{"compound": "Si0.5Ge0.5(100) surface with OH bound to the Si atom and H to the Ge atom of each dimer, on alternating sides of the row", "system": "C atom (in C5H8O2; bonded to O and 2 C) of reacted acetylacetone (enol) (inserted into a surface Ge-Si bond), adsorbed at a surface density of 0.82 × 10¹⁴ per cm²", "method": "r2SCAN ΔSCF on r2SCAN+rVV10 geometries", "remark": "one random arrangement of the alloy; other products may be lower; less sure, as electrons probably drifted into a level that the hole pulls down", "core-level C 1s binding energy (from the vacuum level of the adsorbate-free surface, calibrated to one measured line) [eV]": 290.65}
{"compound": "gas-phase reaction SiMe2(NMe2)2 → SiHMe2(NMe2) + MeN=CH2", "method": "ωB97M(2)//PBE0-D3(BJ)", "remark": "not checked against measurements", "reaction enthalpy at 298 K [kJ/mol]": 161.0}
{"compound": "perovskite LaScO3", "system": "(110) film at +2% biaxial strain, space group Pnma, pseudocubic axes a ≤ b, single domain at 0 K and fixed strain", "method": "r2SCAN+rVV10 with PBEsol's Born charges and ε∞", "remark": "not checked against measurements", "permittivity between fields of ±1 MV/cm (normal to the film)": 30.9, "polarization induced by 1 MV/cm (normal to the film) [μC/cm²]": 2.65, "energy density stored at 1 MV/cm (normal to the film) [J/cm³]": 1.32}
{"compound": "gas-phase dissociative ionization e⁻ + Zr(CF3)(OMe)3 → Zr(OMe)3 + CF3⁺ + 2 e⁻", "method": "r2SCAN-D4//ωB97X-D3(BJ)", "remark": "not checked against measurements", "thermochemical threshold energy at 0 K [eV]": 12.15}
{"compound": "bare α-Al2O3(0001) slab", "system": "ordered monolayer of the amine C10H6F17N (R-NH2 → RNH2*, R = 1H,1H,2H,2H-perfluorodecyl)", "method": "r2SCAN+rVV10 on rev-vdW-DF2 geometries", "remark": "not checked against measurements; a small difference, which magnifies errors", "reaction energy per added molecule (on going from 2.04 to 2.56 per nm², negative if favourable) [eV]": -2.4, "reaction energy per added molecule (on going from 2.56 to 3.41 per nm², negative if favourable) [eV]": -2.3}
{"compound": "glassy Ga2O3", "system": "Ga atom (bonded to 5 O at 1.83 to 2.16 Å), defect-free, melt-quenched sample 4", "method": "LAK on r2SCAN geometries", "remark": "such values missed their lab check; a learned potential made the glass", "quadrupole coupling C_Q of ⁷¹Ga [MHz]": -20.8}
{"compound": "gaseous TiOF2", "system": "name: difluorooxotitanium", "method": "ωB97X-D3(BJ)", "Ti-O distance [Å]": 1.588, "Ti-F distance (center to ligand) [Å]": 1.796, "F-Ti-F angle [degrees]": 127, "F-Ti-O angle [degrees]": 116}
{"compound": "one Rh atom on free-standing graphene with a divacancy", "method": "RPBE on r2SCAN+rVV10 geometries", "remark": "the same calculation in r2SCAN+rVV10 missed its lab check", "binding energy (at its deepest site, against the free atom, positive if bound) [eV]": 5.51, "energy relative to the free atom (at the transition state for passing through) [eV]": -4.63, "energy relative to an adatom on the pristine sheet (at its deepest site) [eV]": -4.60, "energy relative to an adatom on the pristine sheet (at the transition state for passing through) [eV]": -3.73}
{"compound": "first intermediate in the aqueous cleavage of the Si-O bond of Si(OH)3-OTi(OH)3 (a cluster model of a silicate of Ti) by HF", "system": "3 further explicit waters, etchant at 1 mol/L, associative path; at this point: adduct", "method": "B3LYP-D4/C-PCM", "Si-O distance (bond to the leaving group) [Å]": 1.752, "Si-F distance (new bond) [Å]": 1.724, "angle between the new bond and the bond to the leaving group [degrees]": 178}
{"compound": "tetragonal (P42/nmc) ZrO2 with La on 12.5% of the cation sites, Ti on 6.25% of the cation sites and compensating vacancies on 3.12% of the O sites", "system": "stress-free, one quasi-random Zr26La4Ti2O62 cell", "method": "r2SCAN+rVV10", "remark": "this method missed its lab check; the polar phase is strongly distorted; the tetragonal cell is distorted, and is tetragonal only on average", "energy relative to the polar Pca21 phase [meV per formula unit]": -32.7}
{"compound": "SiCl2CH3* → CH3* + SiCl2* reaction on silicon-terminated IrSi(011) (axes b < a < c)", "method": "r2SCAN+rVV10//rev-vdW-DF2", "remark": "not checked against measurements", "reaction energy (each species adsorbed separately) [eV]": -0.47}
{"compound": "encounter complex for gas-phase conversion of MoOCl3 and Al(CH3)3 into MoO(CH3)Cl2 and Al(CH3)2Cl by ligand exchange", "system": "in the doublet electronic state", "method": "ωB97X-D3(BJ)", "Al-Cl distance (bond that the reaction forms) [Å]": 3.90, "Al-Cl Mayer bond order (bond that the reaction forms)": 0.00}
{"compound": "hexagonal LaMg4Cu", "space_group": "No. 189", "system": "r²SCAN geometry", "method": "r2SCAN + Boltzmann transport with a constant relaxation time", "remark": "this method missed its lab check on Hall coefficients for a constant mean free path; so anisotropic that a polycrystal's value can lie far from the mean", "ordinary weak-field Hall coefficient at 295 K (negative if electron-like) (field along a) [×10⁻¹⁰ m³/C]": 2.74, "ordinary weak-field Hall coefficient at 295 K (negative if electron-like) (field along c) [×10⁻¹⁰ m³/C]": 12.5, "ordinary weak-field Hall coefficient at 295 K (negative if electron-like) (averaged over directions) [×10⁻¹⁰ m³/C]": 5.99}
{"compound": "SiClI3 on Si-terminated TiSi(210) (b < c < a setting)", "method": "r2SCAN+rVV10//rev-vdW-DF2", "remark": "the same calculation in rev-vdW-DF2 missed its lab check on binding energies; an adsorbate has partly split; some starts fell apart, so it may be short-lived", "harmonic free energy of adsorption at 10 Pa (200 °C) [eV]": -0.85, "harmonic free energy of adsorption at 10 Pa (300 °C) [eV]": -0.59, "harmonic free energy of adsorption at 10 Pa (400 °C) [eV]": -0.34}
{"compound": "Y2O3 with an amorphous structure", "system": "reaction Y-O + HF → Y-F + H-O of one molecule with one Y-O bond, single site chosen for a low-energy product: bond length 2.18 Å, Y under attack bound to 6 O, departing O bound to 3 Y with angles of 98° and 110° to that bond", "method": "r2SCAN+rVV10", "remark": "a learned potential made the glass; other bonds change too; the molecule falls apart with no barrier; the attacked bond doesn't fully break", "zero-point correction to the reaction energy (from the free gas and the empty glass) [eV]": 0.08}
{"compound": "[In(C2H7NO)(H2O)4]3+ cation in aqueous media", "system": "octahedral, singlet, ligand bound by 1 alcohol OH and 1 amine N, protonated at coordinated alcohol O; ligand, in any protonation state: ethanolamine", "method": "ωB97M-V/SMD//B3LYP-D4 with 12 explicit outer waters", "remark": "a structure keeps a stray imaginary mode", "total intrinsic atomic orbital charge on the outer waters [e]": 0.84}